Calculated properties

HSE06 predicts that Nb-for-W substitution in a suspended 2H Janus WSSe monolayer (remark: such sites, shapes and spins missed their lab check) has a nearest-neighbour Nb–S distance in charge state +1 of 2.44 angstrom, a Q$_{B}$(Nb) at q = +1 of 1.62 e, a total spin magnetization for charge state 0 of 1 Bohr magnetons, a nearest-neighbour Nb–S distance in charge state 0 of 2.42 angstrom, a Q$_{B}$(Nb) at q = 0 of 1.61 e and a total spin magnetization for charge state -1 of 0.0 Bohr magnetons.
HSE06 predicts that free-standing 2H-MoS$_{2}$ monolayer containing Nb_Mo beside V_S (remark: such sites, shapes and spins missed their lab check) has a nearest-neighbour Nb–S distance in charge state -1 of 2.42 angstrom and a Q$_{B}$(Nb) at q = -1 of 1.59 e.